Calculated properties

formula & symmetry & method & result \\
\hline
AuGeSiP3 & Cm & r2SCAN & ⟨q$_{Bader}$⟩(Au) -0.18 e; ⟨q$_{Bader}$⟩(Ge) 0.75 e; ⟨q$_{Bader}$⟩(Si) 2.01 e; ⟨q$_{Bader}$⟩(P) -0.86 e \\
orthorhombic CuMnIrS$_4$ & Imma, orthorhombic & r2SCAN & ⟨q$_{Bader}$⟩(Cu) 0.60 e; ⟨q$_{Bader}$⟩(Mn) 1.34 e; ⟨q$_{Bader}$⟩(Ir) 0.64 e; ⟨q$_{Bader}$⟩(S) -0.64 e \\